Calculated properties

- wurtzite GaN in P63mc, Rh on Ga's site, charge +1, spin 1/2, about C1 symmetry, nucleus: N with 3 Ga at 1.94 to 1.98 Å and 1 Rh at 2.00 Å, 2.0 Å from the atom with the most spin: r²SCAN on HSE06 geometries CQ(¹⁴N) 0.94 MHz, Voronoi atomic spin population ρ 0.160 electrons
- wurtzite aluminium nitride, Be_{Al}–Zn_{Al} pair, charge -1, spin 1/2, about Cs symmetry, nucleus: N with 3 Al at 1.85 to 1.88 Å and 1 Zn at 1.98 Å, 3.36 Å from the atom with the most spin, mean of 2 alike: r²SCAN on HSE06 geometries CQ(¹⁴N) 0.89 MHz, Voronoi atomic spin population ρ 0.042 electrons
- c-boron nitride, Ti_{B} defect, charge -1, spin 1, about Td symmetry, nucleus: N with 4 B at 1.53 to 1.57 Å, 4.0 Å from the atom with the most spin, mean of 12 alike: r²SCAN on HSE06 geometries CQ(¹⁴N) -0.53 MHz, Voronoi atomic spin population ρ 0.003 electrons
- beta-trisilicon tetranitride, Tc_{Si} defect, charge -2, spin 1/2, about C1 symmetry, nucleus: N with 2 Si at 1.64 Å and 1 Tc at 2.05 Å, 2.05 Å from the atom with the most spin: hybrid DFT (HSE06) (remark: the sign means little, as η is near 1) CQ(¹⁴N) -1.10 MHz, asymmetry parameter η 0.97